Q: What does r2SCAN give for polar orthorhombic (Pca21) Hf0.5Zr0.5O2 with Si on 6.25% of the cation sites (stress-free, one quasi-random Hf15Zr15Si2O64 cell) (remark: not checked against measurements; uncertain, as one strain is very soft)?
A: The Hill-averaged bulk modulus is 145 GPa and the G_VRH is 42 GPa.

Q: What does r2SCAN give for Hf₀.₅Zr₀.₅O₂:(Ga,Nb) in the polar Pca2₁ phase, on 12.5% and 12.5% of cation sites respectively (zero pressure, one Hf₁₂Zr₁₂Ga₄Nb₄O₆₄ SQS) (remark: not checked against measurements; the polar phase is strongly distorted; uncertain, as one strain is very soft)?
A: The Hill-averaged bulk modulus is 129 GPa and the G_VRH is 66 GPa.

Task: estimate the HSE06 result for polar orthorhombic ZrO₂ (No. 29) with Y on 6.25% of cation sites, filling adjacent cation planes perpendicular to the b axis one after another, and compensating vacancies on 1.56% of O sites (Zr₃₀Y₂O₆₃ supercell, cell shape and volume relaxed to zero stress) (remark: not checked against measurements).
Answer: Hill-averaged bulk modulus 200 GPa and G_VRH 99 GPa

Task: estimate the LDA result for Ti-doped polar orthorhombic Hf₀.₅Zr₀.₅O₂ (Pca2₁) with Ti on 12.5% of cation sites (zero pressure, one Hf₁₄Zr₁₄Ti₄O₆₄ SQS) (remark: not checked against measurements; uncertain, as one strain is very soft).
Answer: Hill-averaged bulk modulus 214 GPa and G_VRH 110 GPa

Task: estimate the PBEsol result for Nb-substituted orthorhombic Pca2_1 ZrO₂ (Nb on 12.5% of cation sites) compensated by vacancies on 3.12% of cation sites (zero pressure, one Zr₂₇Nb₄O₆₄ SQS) (remark: not checked against measurements).
Answer: Hill-averaged bulk modulus 168 GPa and G_VRH 91 GPa

Q: What does r2SCAN+rVV10 give for polar orthorhombic (Pca21) Hf0.5Zr0.5O2 with La on 3.12% of the cation sites and Ta on 3.12% of the cation sites (stress-free, one quasi-random Hf15Zr15LaTaO64 cell) (remark: not checked against measurements)?
A: The Hill-averaged bulk modulus is 212 GPa and the G_VRH is 110 GPa.

Task: estimate the r2SCAN+rVV10 result for m-ZrO₂ (P21/c) with 12.5 cat.% Ge filling consecutive cation layers one by one along the polar phase's a axis (Zr₂₈Ge₄O₆₄ supercell, cell shape and volume relaxed to zero stress) (remark: not checked against measurements).
Answer: Hill-averaged bulk modulus 217 GPa and G_VRH 88 GPa

Q: What does r2SCAN give for polar orthorhombic (Pca21) Hf0.5Zr0.5O2 with Ge on 6.25% of the cation sites and uncompensated vacancies on 1.56% of the O sites (stress-free, one quasi-random Hf15Zr15Ge2O63 cell) (remark: not checked against measurements)?
A: The Hill-averaged bulk modulus is 191 GPa and the G_VRH is 98 GPa.

Task: estimate the r2SCAN result for Pca21-phase ZrO₂ with tin on 3.12% of its cation sites and charge-uncompensated vacancies on 1.56% of its O sites (zero pressure, one Zr₃₁SnO₆₃ SQS) (remark: not checked against measurements).
Answer: Hill-averaged bulk modulus 192 GPa and G_VRH 100 GPa

Task: estimate the r2SCAN result for Pca2₁ Hf₀.₅Zr₀.₅O₂ with 6.25% V on cation sites and 3.12% N on anion sites (zero pressure, one Hf₁₅Zr₁₅V₂O₆₂N₂ SQS) (remark: not checked against measurements).
Answer: Hill-averaged bulk modulus 186 GPa and G_VRH 99 GPa

Q: What does HSE06 give for polar orthorhombic (Pca21) Hf0.5Zr0.5O2 with Y on 6.25% of the cation sites, Ce on 3.12% of the cation sites and compensating vacancies on 1.56% of the O sites (stress-free, one quasi-random Zr15Hf14Y2CeO63 cell) (remark: not checked against measurements)?
A: The Hill-averaged bulk modulus is 207 GPa and the G_VRH is 101 GPa.

Task: estimate the r2SCAN+rVV10 result for monoclinic (P21/c) HfO2 with Zr on 75% of the cation sites, with the dopants filling adjacent cation planes in turn, normal to the polar phase's c axis (stress-free, Zr24Hf8O64 cell) (remark: not checked against measurements).
Answer: Hill-averaged bulk modulus 175 GPa and G_VRH 96 GPa

Q: What does r2SCAN+rVV10 give for ZrO₂ in the monoclinic P21/c structure, Si content 3.12% of cation sites, uncompensated oxygen-vacancy content 1.56% of oxygen sites (zero pressure, one Zr₃₁SiO₆₃ SQS) (remark: not checked against measurements)?
A: The Hill-averaged bulk modulus is 178 GPa and the G_VRH is 78 GPa.

Q: What does r2SCAN give for Gd-substituted polar orthorhombic ZrO₂ with Gd on 12.5% of cation sites and 3.12% of the O sites vacant to compensate it (zero pressure, one Zr₂₈Gd₄O₆₂ SQS) (remark: not checked against measurements; a more distorted form of the stress-free polar phase is lower)?
A: The Hill-averaged bulk modulus is 199 GPa and the G_VRH is 87 GPa.

Task: estimate the LDA result for Bi-substituted polar orthorhombic Hf₀.₅Zr₀.₅O₂ with Bi on 12.5% of cation sites and 3.12% of the O sites vacant to compensate it (zero pressure, one Hf₁₄Zr₁₄Bi₄O₆₂ SQS) (remark: not checked against measurements).
Answer: Hill-averaged bulk modulus 192 GPa and G_VRH 87 GPa

Q: What does r2SCAN+rVV10 give for t-ZrO₂ (space group P42/nmc) co-doped with 6.25% Gd and 3.12% Ce on cation sites plus 1.56% compensating V_O per O site (zero pressure, one Zr₂₉Gd₂CeO₆₃ SQS) (remark: not checked against measurements)?
A: The Hill-averaged bulk modulus is 195 GPa and the G_VRH is 59 GPa.